{"formula": "CrHf₃Te₈", "sg": "R3̄m", "xc": "r2SCAN+rVV10", "volume [Å³/atom]": 30.5}
{"formula": "NaBa₃Y₃Si₆O₂₀", "sg": "Ama2", "xc": "DFT-r2SCAN", "electrons per atom (filled shells, Ba 5p)": 5.9, "band centre from the valence band top (filled shells, Ba 5p) [eV]": -9.96, "electrons per atom (filled shells, Y 4d)": 1.1, "band centre from the valence band top (filled shells, Y 4d) [eV]": -2.38, "electrons per atom (filled shells, Si 3p)": 0.9, "band centre from the valence band top (filled shells, Si 3p) [eV]": -3.75}
{"formula": "U₃VSb₅", "sg": "P6₃/mcm", "xc": "DFT-r2SCAN", "electrons per atom (filled shells, U 6d)": 2.6, "electrons per atom (filled shells, U 5f)": 3.1, "band centre from the Fermi level (filled shells, U 5f) [eV]": -0.74, "electrons per atom (filled shells, V 3d)": 3.9, "band centre from the Fermi level (filled shells, V 3d) [eV]": -1.54, "electrons per atom (filled shells, Sb 5s)": 1.5}
{"formula": "Ti₃MoNi", "sg": "Cmcm", "xc": "DFT-r2SCAN", "reflectance (450 nm) [%]": 59, "reflectance (550 nm) [%]": 60, "reflectance (633 nm) [%]": 63, "reflectance (650 nm) [%]": 63}
{"formula": "CsLiPuCl₅", "sg": "C2/c", "xc": "DFT-HSE06", "theoretical band gap [eV]": 3.44}
{"formula": "PdPt₂B", "sg": "Imma", "xc": "DFT-r2SCAN", "electrons per atom (filled shells, Pd 4d)": 9.2, "band centre from the Fermi level (filled shells, Pd 4d) [eV]": -2.95, "electrons per atom (filled shells, Pt 5d)": 8.9, "band centre from the Fermi level (filled shells, Pt 5d) [eV]": -3.61, "electrons per atom (filled shells, B 2p)": 2.3, "band centre from the Fermi level (filled shells, B 2p) [eV]": -5.16}
{"formula": "Y3InB", "sg": "Pm-3m", "xc": "DFT-r2SCAN", "absorption of a small sphere in water (400 to 700 nm) [μm²/μm³]": 14, "absorption of a small sphere in water (700 to 1350 nm) [μm²/μm³]": 8.3}
{"formula": "RbGeB3O7", "sg": "Pna21", "xc": "DFT-r2SCAN", "elastic constant (C44) [GPa]": 32.9, "elastic constant (C55) [GPa]": 10.5, "elastic constant (C66) [GPa]": 28.4}
{"formula": "PbNiAtO₆", "sg": "P312", "xc": "DFT-HSE06", "theoretical least direct gap [eV]": 0.82}
{"formula": "YSc₂Ga", "sg": "Cmcm", "xc": "DFT-r2SCAN", "field gradient Vzz (Ga) [×10²¹ V/m²]": 7.39, "field gradient's asymmetry (Ga)": 0.16, "quadrupole coupling size (Ga) [MHz]": 30.5, "highest NQR line (Ga) [MHz]": 15.3}
{"formula": "Ba₄RhIn", "sg": "C2/c", "xc": "DFT-r2SCAN", "volume [Å³/atom]": 40.0}
{"formula": "Ca₂RhP", "sg": "R3m", "xc": "r2SCAN+rVV10", "field gradient Vzz (Rh) [×10²¹ V/m²]": 9.64, "field gradient's asymmetry (Rh)": 0.00, "field gradient Vzz (P) [×10²¹ V/m²]": 1.58, "field gradient's asymmetry (P)": 0.00}
{"formula": "La₃NiGe₃", "sg": "C2/m", "xc": "DFT-r2SCAN", "plasma frequency [eV]": 1.94, "rms Fermi velocity [×10⁵ m/s]": 2.65, "resistivity times mean free path [×10⁻¹⁶ Ω m²]": 39.2, "lowest plasma frequency [eV]": 1.81, "highest plasma frequency [eV]": 2.07, "resistivity times mean free path along best axis [×10⁻¹⁶ Ω m²]": 37.4}
{"formula": "Th₃WN₆", "sg": "Cmc2₁", "xc": "r2SCAN shifted to the HSE06 gap", "refractive index at long wavelengths": 2.60, "electronic permittivity": 6.75, "refractive index at 589 nm": 2.73, "birefringence at long wavelengths": 0.050, "birefringence at 589 nm": 0.057, "Abbe number": 16}
{"formula": "GaNb₃O₉", "sg": "Pmc2₁", "xc": "DFT-HSE06", "theoretical band gap [eV]": 4.05}
{"formula": "MnFe2SnC", "sg": "C2/m", "xc": "DFT-r2SCAN", "field gradient Vzz (Sn) [×10²¹ V/m²]": 6.29, "field gradient's asymmetry (Sn)": 0.52, "field gradient Vzz (C) [×10²¹ V/m²]": -0.22, "field gradient's asymmetry (C)": 0.16}